Calculated properties

HfZr2Ti2N5 in Immm, (001) surface, 15.6 Å film by HSE (remark: doubtful) → DOS near EF (about ±0.2 eV) 0.388 states/eV per atom
SrLa2Cu6 in P6/mmm, (10-10) surface, 19.1 Å film by AM05 → DOS near EF (about ±0.2 eV) 0.720 states/eV per atom
Ti2TaZn in P4/mmm, no. 123, (110) surface, film thickness 6.8 Å by GGA-PBEsol (remark: doubtful: the cells may differ in a second way, such as a distortion that only some of them made, so their differences needn't come from the stated change) → DOS near EF (about ±0.2 eV) 1.132 states/eV per atom
SrAuCuSi2 in I-4m2, no. 119, (100) surface, film thickness 4.2 Å by r²SCAN → DOS near EF (about ±0.2 eV) 0.515 states/eV per atom
Ta8Ni in I4/mmm, no. 139 by HSEsol → DOS near EF (about ±0.2 eV) 0.632 states/eV per atom
Fe2CoPd3 in P4/mmm, no. 123, (110) surface, film thickness 7.5 Å by r²SCAN → DOS near EF (about ±0.2 eV) 0.804 states/eV per atom, electron spin polarization in an energy window around EF -64.61 %, max. atomic spin moment ms 3.417 μB
ZrPd2In, (110) surface slab, approx. thickness 7 Å, Al instead of the outermost In by BLYP (remark: doubtful) → DOS near EF (about ±0.2 eV) 0.698 states/eV per atom
Au2Ag in Cmcm, no. 63 by r²SCAN → DOS near EF (about ±0.2 eV) 0.271 states/eV per atom